{"compound": "Hg2SnSiAs4", "space_group": "I-4", "method": "DFT-r2SCAN", "lattice constant a [Å]": 6.022, "lattice constant c [Å]": 11.58, "density [g/cm³]": 6.705, "mean distance to the nearest neighbour [Å]": 2.477}
{"compound": "ZrTa2Rh9", "space_group": "P-3m1", "system": "+1% uniaxial strain parallel to [11-20]", "method": "DFT-r2SCAN", "lattice constant a [Å]": 5.495, "lattice constant c [Å]": 6.716, "density [g/cm³]": 12.96, "mean distance to the nearest neighbour [Å]": 2.719, "shortest distance from Ta to its first shell of neighbours [Å]": 2.723, "longest distance from Ta to its first shell of neighbours [Å]": 2.775}